Pb5S3SnTe3 (Cm)
functional: DFT-PBEsol
ΔH_f: -0.40 eV per atom

BaO6PbTi2 (Amm2)
functional: DFT-PBEsol
frequency of the lowest Γ-point optical mode (negative values denote imaginary frequencies): 35.03 cm^-1
average ε_∞: 6.765
zero-frequency electronic refractive index (directional average): 2.601